First-principles data

HSE06@PBE predicts that ordered Hf0.5Zr0.5Se2 (space group P4/nbm) has a theoretical E_g^dir of 1.235 eV.